Calculated properties

Crystal & Space group & System & Method & Remark & Pressure dependence of the (0/-1) level above E_V, d(E_T − E_V)/dP [meV/GPa] & Linear pressure coefficient of E_CBM − ε(0/-1) [meV/GPa] \\
\hline
alpha-quartz silica & P3_221, No. 154 & complex of a C-for-O substitution and a C-for-O substitution, most stable geometry for each charge state & DFT (r2SCAN) & depends on the cell's size; not checked against measurements & 36 & 57 \\